DFT results

rev-vdW-DF2 gives cyclo[CH(O)CHCHCHCH]* on Ru(10-15) a net charge of the adsorbed species by Bader analysis of -0.73 e, a work function change upon adsorption at one adsorbate per 1.35 nm² of -0.32 eV and a highest harmonic vibrational frequency of the adsorbate of 3097 cm-1.